Calculated properties

crystal  symmetry  case  method  remark  ionization energy [eV]  expt.
BAs  P-6m2  sheet, 1 layer  r2SCAN  -  5.12  -
monoclinic AgNaO₂ (100)  #12  slab thickness = 11.2 Å  PBEsol+D3(BJ)  -  5.45  -
rutile-type ZnF₂ (001)  -  slab thickness = 4.7 Å  r2SCAN  -  7.99  -
CaCd2Sb2  P-3m1  (10-11) surface, 7.1 Å film  PBEsol  -  4.57  -
orthorhombic GeSiO₄ (110)  #20  slab thickness = 5.1 Å  PBE+D3(BJ)  -  8.41  -
monoclinic ZrO2  P21/c  (001) surface, 10.4 Å film  PBE  -  7.01  -
monoclinic MoWSTe₃  #8  freestanding sheet, 1-layer-thick film  r2SCAN+rVV10  doubtful  5.31  -
monoclinic ZnCdBr₄  #12  freestanding sheet, 2L  HSE06@PBE  -  7.82  -
alpha-Al₂O₃ (101̄1)  #167  slab thickness = 6.0 Å  HSE06@PBE  -  9.38  -
GaN  -  (110) slab, t ≈ 8 Å, outermost Ga atoms replaced with Al  HSE06@PBE  -  6.22  -
wurtzite GaP  P63mc  (11-20) surface, 7.7 Å film  PW91  -  5.62  GaP (F-43m): ionisation energy = 6 eV (approximate)
chalcopyrite CuBS₂ (110)  -  slab thickness = 5.3 Å  PBEsol  -  5.65  -
BiSbSe₃  -  freestanding sheet  LDA  -  5.89  -
orthorhombic Cd₃SeTe₂ (010)  #44  slab thickness = 6.7 Å  LAK  -  5.62  -
tetragonal CdMg₄S₅ (100)  #119  slab thickness = 8.1 Å  HSE03  -  6.68  -
2H-MoTe₂  -  freestanding sheet, 2L  rev-vdW-DF2  -  5.01  MoTe2 (P63/mmc): ionisation energy = 4.9 eV ((0001) face, photoemission)